Simulation summary

Task: estimate the HSE06 on r2SCAN geometries result for an O atom (bonded to 1 In and 3 Zn; 2.56 Å from the defect) at interstitial H (charge -1; as a hydroxyl; nearest metals In at 2.4 Å, In at 2.5 Å, Zn at 2.6 Å, Zn at 2.8 Å and Ga at 3.1 Å) in low-density amorphous InGaZnO4 (5.24 g/cm³) (remark: such values missed their lab check; a learned potential made the glass; metals trap two of the electrons, and in HSE06 such forms are almost never as stable as charge +1; includes a lasting rearrangement of the glass; the sign means little, as η is near 1).
Answer: quadrupole coupling C_Q of ¹⁷O 1.46 MHz